First-principles data

PdPtBi₆ (space group C2/m)
functional: r2SCAN+rVV10
mean Pd Bader volume: 21.3 Å³
mean Pt Bader volume: 24.8 Å³
mean Bi Bader volume: 31.7 Å³

Dy₅Ru₁₉P₁₂ (space group P-62m), 99Ru Mössbauer parameters
functional: r2SCAN meta-GGA
site-averaged isomer shift δ_IS (rel. to Ru metal): -0.39 mm/s

La₃Ag₅ (space group Fdd2)
functional: r2SCAN meta-GGA
N(E_F): 0.74 per eV per atom

K₂PCl₅ (space group I4mm)
functional: r2SCAN+rVV10
E_form: -1.53 eV per atom